α-Al2O3, calcium-nitrogen pair (Ca_Al–N_O), charge +1, spin 1/2, about C1 symmetry, nucleus: O with 1 N at 1.42 Å and 2 Al at 1.87 to 2.07 Å, 1.42 Å from the atom with the most spin
functional: r2SCAN on HSE06 geometries
remark: this charge is never the stable one; in a test radical the isotropic part was over 25% off the all-electron value
a_iso(¹⁷O): -15.0 MHz
A_dip(¹⁷O) (A∥ = A_iso + 2A_dip): -15.4 MHz

amorphous indium gallium zinc oxide with an atomic ratio of In:Ga:Zn = 2:1:3, O atom (of a hydroxyl; neighbours Zn at 2.05 Å (which has 4 O), In at 2.16 Å (5 O), In at 2.51 Å (6 O); H at 0.988 Å; 0.99 Å from the defect) at two interstitial H from a split H2 (charge 0; as one H on metal and a hydroxyl; the metals nearest to either H are Zn at 1.7 Å, Zn at 1.8 Å, Zn at 2.2 Å, In at 2.6 Å and In at 2.8 Å)
functional: LAK on r2SCAN geometries
remark: such values missed their lab check; a learned potential made the glass
¹⁷O NMR quadrupolar coupling parameter C_Q: -4.89 MHz
asymmetry ηQ of the quadrupole coupling tensor: 0.39

amorphous GaZnO_x (Ga/Zn = 1/2), Zn atom (neighbours O at 1.94, 2.00, 2.05, 2.19 and 2.25 Å; nearest metal Ga at 2.75 Å; 4.49 Å from the defect) at an O vacancy (charge +1; the missing O was bonded to 2 Ga and 1 Zn; nearest metals Zn at 1.4 Å, Ga at 2.1 Å, Ga at 2.5 Å, Ga at 2.7 Å and Ga at 3.3 Å)
functional: HSE06 on r2SCAN geometries
remark: a learned potential made the glass; this form is never the stable one in HSE06
s-like net spin within the atom's PAW radius: 0.002 electrons
spin-up minus spin-down p occupancy of the atom's PAW sphere: 0.002 electrons
d-orbital spin population in the atom's PAW sphere: 0.001 electrons

the reaction AlCpI* → Al(Cp)* + I* on Al-terminated D023-ZrAl3(110)
functional: RPBE//rev-vdW-DF2
remark: this method puts whole depositions too far uphill
reaction energy for separately adsorbed reactants and products: -0.37 eV

reaction Rh(MeCp)(chd)(g) + 3/2 O3(g) → Rh(s) + cyclo[C(CH2)CHCHCHCH](g) + C6H6(g) + 3/2 O2(g) + 3/2 H2O(g), chd: 1,3-cyclohexadiene
functional: CCSD(T) with measured sublimation enthalpies
heat of reaction at 298 K (ΔH): -5.05 eV

hydroxylated wurtzite ZnO(0001) (5.6 bridging OH/nm²), surface O atom (bonded to 3 Zn, and to In of the adsorbate; 0.1 Å below the adsorbate-free surface's top heavy atom) beside the adsorbed product of the step O-H* + InEt3 → O-InEt2* + C2H6, at a coverage of 0.92/nm²
functional: HSE06 ΔSCF on r2SCAN+rVV10 geometries
remark: its lab check passed, but had no case like this; the slab has an unscreened polarization field; the slab's own field lowers the top's lines by roughly 0.2 eV against the substrate's; the product may have lower forms
O 1s core ionization energy (relative to the vacuum level of the surface with no adsorbate, calibrated using one experimental peak): 532.26 eV
ΔEB(O 1s) relative to the substrate line: -0.85 eV

uncovered (111) face of aluminum, surface Al atom (bonded to 3 Al, and to 5 C and Pt of the adsorbate; 2.3 Å above the adsorbate-free surface's top heavy atom) beside reacted Pt(MeCp)Me3 (split into C3H9Pt (on Al) and C6H7 (on Al)), at a coverage of 0.91/nm²
functional: r2SCAN+rVV10
remark: other products may be lower
min. Al-Al bond distance: 2.76 Å
Al-Al bond length (max): 2.91 Å
minimum Al–C bond distance to the adsorbed species: 2.25 Å
longest Al–C bond length to the adsorbate: 2.31 Å
interatomic distance of the Al-Pt bond (substrate to adsorbate): 2.62 Å

bare, unpassivated NiSi(010) (space group No. 62, Pnma setting, b shortest), N atom (bonded to 2 C and Zr; one of 2 alike) of intact adsorbed Zr(NMe2)4, at a coverage of 0.44/nm²
functional: r2SCAN on r2SCAN+rVV10 geometries
remark: the thin slab distorts; the surface is metastable, as it has a lower form; partly dissociated, with a bond stretched by over 18%
N Bader charge (ground state): -1.27 e
Bader charge of N with the core hole (hole charge included): -1.20 e
screening electrons gained by the adsorbate with the core hole (Bader count, which overstates charge transfer): 0.55

tantalum interstitial in amorphous Al2O3, EF = (E_VBM + E_CBM)/2
functional: PBEsol on r2SCAN geometries
remark: not checked against measurements; a learned potential made the glass; a higher charge may be more stable
stable charge state q: 3 e

Ga2O3 in the amorphous state, O atom (bonded to 3 Ga; 2.64 Å from the defect) at an O vacancy holding two H (charge 0; as two H on metals; the missing O was bonded to 3 Ga; nearest metals Ga at 1.7 Å, Ga at 2.1 Å, Ga at 2.9 Å, Ga at 3.2 Å and Ga at 3.5 Å)
functional: DFT (r2SCAN)
remark: such values missed their lab check; a learned potential made the glass
¹⁷O NMR quadrupolar coupling parameter C_Q: 5.97 MHz
asymmetry ηQ of the quadrupole coupling tensor: 0.47

A-type La2O3, aluminum-yttrium pair (Al_La–Y_La), charge 0, C1 but nearly Cs symmetry, local vibrational mode: the 3rd highest of 4
functional: DFT (r2SCAN)
remark: its lab check passed, but had no case like this
ν_harm: 654 cm^-1

Be-doped InAlP2 (P-4m2, 6.25% of In sites substituted, 6.8×10²⁰ cm⁻³), ordered alloy, periodic dopants in charge state q = 0, undoped lattice parameters from r2SCAN, w/o SOC
functional: DFT (r2SCAN)
remark: the same calculation in HSE06 missed its lab check
theoretical carrier-induced bandgap shift at matched hole density (undoped host, uniform neutralising background): 0.028 eV
optical effective mass of the undoped host with the same number of holes in a jellium background: 0.666 m_e
ħω_p (unscreened, undoped host with jellium background, equal hole density): 1.19 eV